According to PBEsol on HSE06 geometries, Mn on Zr's site in monoclinic ZrO2 (P21/c) (charge 0, spin 3/2, about C1 symmetry, nucleus: Zr with 7 O at 2.06 to 2.28 Å, 3.3 Å from the atom with the most spin) (remark: hardly checked against measurements for such a metal; the isotropic part lacks core polarization) has a ⁹¹Zr anisotropic hyperfine coupling constant b (A∥ = a + 2b) of -0.54 MHz.
At the HSE06 level, a nearest-neighbor Y_{Zr}–Al_{Zr} pair in HfZrO4 (HZO) (Pc, monoclinic) (polar orthorhombic phase, Hf and Zr in alternate (001) planes, charge -1, spin 1/2, about C1 symmetry, nucleus: Zr with 7 O at 2.06 to 2.25 Å, 3.6 Å from the atom with the most spin) (remark: this charge is never the stable one; the isotropic part lacks core polarization) shows a ⁹¹Zr anisotropic hyperfine coupling constant b (A∥ = a + 2b) of -0.28 MHz.